Ti₃Ni₁₃ (P6̄m2), Ti-site vanadium (site 1 of 2), doped with 11.1% vanadium
functional: GGA-PBEsol
density of states N(E) averaged over approximately EF ± 0.4 eV: 1.072 states/eV per atom
spin polarization ratio near the Fermi energy: -19.12 %
largest atomic spin magnetic moment: 0.552 μ_B

Ca₃Au₂Zn₉ (C2/m)
functional: MS-B86bl
density of states N(E) averaged over approximately EF ± 0.4 eV: 0.375 states/eV per atom

TaCrGaC (P6̄m2), neutral Hᵢ, supercell of 32 atoms
functional: r2SCAN+rVV10
density of states N(E) averaged over approximately EF ± 0.4 eV: 0.398 states/eV per atom
spin polarization ratio near the Fermi energy: 25.40 %
net spin magnetization integrated over the cell: 15.52 μ_B
largest atomic spin magnetic moment: 1.968 μ_B

NbWS₃Se (P3m1), neutral V_{S} (site 1 of 6), supercell of 48 atoms
functional: rVV10
density of states N(E) averaged over approximately EF ± 0.4 eV: 0.428 states/eV per atom